Computed values

## trigonal La3Mg2NbO9 in #164
r2SCAN meta-GGA results
magnetic moment: 0.0 μ_B/atom

## cubic Fe2Mg in #227
DFT (PBE) results
magnetic moment: 1.2 μ_B/atom

## orthorhombic CdCr2S3Se in #44
r2SCAN meta-GGA results
magnetic moment: 0.9 μ_B/atom

## MnH2 in P-3m1
r2SCAN+rVV10 results
magnetic moment: 0.0 μ_B/atom